Computed values

Q: What does DFT (PBEsol) give for a scandium-for-titanium substitution (Sc_Ti) in tetragonal Ti2NbAl9 (I4/mmm, No. 139) (1/8 substitution) (remark: doubtful: it relaxed to a cell whose proportions differ from the given one's by over 8%)?
A: The substitution energy is 0.27 eV.

Task: estimate the hybrid DFT (HSE06) result for Pt substituting for Cu in Ba2CuO3 (Immm) (1 in 5) (remark: doubtful: it includes the strain energy of another functional's geometry).
Answer: substitution energy -0.90 eV

Task: estimate the hybrid DFT (HSE06) result for a vanadium-for-niobium substitution in orthorhombic Ti3NbGe8 (C222, No. 21) (1/4 substitution).
Answer: substitution energy 0.79 eV

Q: What does PET-MAD-S 1.6 (machine-learned potential) give for Hg substituting for Cd in Mg2CdSe2Te (Cm) (1 in 6)?
A: The substitution energy is 0.94 eV.

Q: What does DFT (r2SCAN) give for a zinc-for-indium substitution (Zn_In) (site 1 of 3) in orthorhombic YSc2In3N6 (Pmm2, No. 25) (1/6 substitution)?
A: The substitution energy is 1.34 eV.

Q: What does PET-OMat-S (machine-learned potential) give for Cu substituting for Zn (6-fold site) in SrZn5 (P6/mmm) (1 in 30)?
A: The substitution energy is 0.01 eV.

Task: estimate the PET-OMat-S (machine-learned potential) result for a phosphorus-for-selenium substitution (P_Se) (site 4 of 4) in orthorhombic Ta3MnSe8 (Imm2, No. 44) (1/16 substitution) (remark: not the ground state; doubtful: it includes the strain energy of another functional's geometry).
Answer: substitution energy 0.75 eV

Q: What does hybrid DFT (HSE06) give for a gold-for-palladium substitution (Au_Pd) in rhombohedral Sc4RhPd2In (R-3m, No. 166) (1/8 substitution) (remark: doubtful: it includes the strain energy of another functional's geometry)?
A: The substitution energy is 0.43 eV.

Task: estimate the rev-vdW-DF2 result for an aluminum-for-nitrogen substitution (Al_N) in orthorhombic CN (Pnnm, No. 58) (1/16 substitution) (remark: doubtful: it includes the strain energy of another functional's geometry).
Answer: substitution energy 4.02 eV

Q: What does DFT (r2SCAN) give for Rb substituting for K (site 1 of 2) in KTe (P-62m) (1 in 18)?
A: The substitution energy is 0.02 eV.

Task: estimate the DFT (r2SCAN) result for Nb substituting for Mo in W7Mo (R-3m) (1 in 4) (remark: doubtful).
Answer: substitution energy -0.42 eV

Task: estimate the r2SCAN+rVV10 result for a nickel-for-cobalt substitution (Ni_Co) in hexagonal Sc3CoIn (P63/mmc, No. 194) (1/6 substitution).
Answer: substitution energy -0.41 eV

Q: What does DFT (PBEsol) give for a cadmium-for-gallium substitution (Cd_Ga) (6-fold site) in orthorhombic Ga2GeO5 (Pnnm, No. 58) (1/8 substitution)?
A: The substitution energy is 3.84 eV.

Task: estimate the DFT-LDA result for F substituting for N (next to 6 Mo) in NbMo2CrN4 (P3m1) (1 in 16) (remark: doubtful: it includes the strain energy of another functional's geometry).
Answer: substitution energy 1.54 eV

Q: What does hybrid DFT (HSE06) give for Pb substituting for Ge in Hf3Ta2Ge3 (P63/mcm) (1 in 12) (remark: doubtful: it includes the strain energy of another functional's geometry)?
A: The substitution energy is 2.33 eV.

Task: estimate the optPBE-vdW result for N substituting for C (site 2 of 2) in β-Nb2C (P-31m) (1 in 9).
Answer: substitution energy -1.45 eV

Q: What does r2SCAN+SOC give for As substituting for Si in Ta4SiSe8 (F-43m) (1 in 4) (remark: doubtful: it includes the strain energy of another functional's geometry)?
A: The substitution energy is 0.08 eV.

Task: estimate the MACE-MPA-0 (machine-learned potential) result for a bismuth-for-antimony substitution (Bi_Sb) in cubic Sr4SbTe3 (Pm-3m, No. 221) (1/4 substitution).
Answer: substitution energy 0.30 eV

Task: estimate the DFT (r2SCAN) result for Nb substituting for Ir in L10 VIr (P4/mmm) (1 in 16).
Answer: substitution energy 0.92 eV

Task: estimate the DFT (PBEsol) result for a rhodium-for-tantalum substitution (Rh_Ta) in B1 TaC (1/16 substitution) (remark: doubtful).
Answer: substitution energy 4.21 eV

Task: estimate the DFT-LDA result for a palladium-for-platinum substitution (Pd_Pt) (10-fold site) in orthorhombic MoPt2Si3 (Pmc21, No. 26) (1/8 substitution) (remark: doubtful: it includes the strain energy of another functional's geometry).
Answer: substitution energy 0.20 eV

Task: estimate the DFT (r2SCAN) result for Ge substituting for Sb (site 3 of 3) in Ga2AlAsSb2 (P2) (1 in 8).
Answer: substitution energy 0.68 eV

Task: estimate the vdW-DF2 result for an iron-for-cobalt substitution (Fe_Co) (next to 4 Co and 8 Ni) in tetragonal WCo3Ni4 (I4/mmm, No. 139) (1/12 substitution) (remark: doubtful: it includes the strain energy of another functional's geometry).
Answer: substitution energy -0.24 eV

Q: What does r2SCAN+D4 give for a phosphorus-for-oxygen substitution (P_O) (site 1 of 3) in orthorhombic Sr2ZnO3 (Pnma, No. 62) (1/24 substitution)?
A: The substitution energy is 5.07 eV.

Q: What does DFT (r2SCAN) give for a chlorine-for-nitrogen substitution (Cl_N) (next to 3 Mo and 3 V) in trigonal V3Mo5N8 (P-3m1, No. 164) (1/16 substitution) (remark: doubtful)?
A: The substitution energy is 2.65 eV.

Task: estimate the DFT (r2SCAN) result for a chlorine-for-selenium substitution (Cl_Se) (site 1 of 3) in monoclinic Cd2Hg2SSe3 (Pm, No. 6) (1/12 substitution).
Answer: substitution energy -0.11 eV

Q: What does DFT (PBEsol) give for an iridium-for-platinum substitution (Ir_Pt) in tetragonal PtAl8 (I4/mmm, No. 139) (1/8 substitution)?
A: The substitution energy is 0.18 eV.

Task: estimate the hybrid DFT (HSE06) result for an arsenic-for-silicon substitution (As_Si) (next to 3 Co and 6 Zr) in monoclinic ZrCoSi (P21/m, No. 11) (1/12 substitution) (remark: doubtful: it includes the strain energy of another functional's geometry).
Answer: substitution energy -0.44 eV

Q: What does DFT-LDA give for Sn substituting for Bi (site 2 of 2) in BaBiO3 (R3) (1 in 8) (remark: doubtful: it includes the strain energy of another functional's geometry)?
A: The substitution energy is -1.49 eV.

Task: estimate the PET-MAD-S 1.6 (machine-learned potential) result for Pb substituting for Sn (site 2 of 2) in CuSn2Sb3 (Cc) (1 in 12).
Answer: substitution energy 0.24 eV

Q: What does SG4 give for an antimony-for-mercury substitution (Sb_Hg) in orthorhombic Hg2Zn5Se7 (Imm2, No. 44) (1/4 substitution)?
A: The substitution energy is 1.67 eV.

Task: estimate the r2SCAN+SOC result for a titanium-for-vanadium substitution (Ti_V) in cubic VRh3 (Pm-3m, No. 221) (1/8 substitution).
Answer: substitution energy -1.16 eV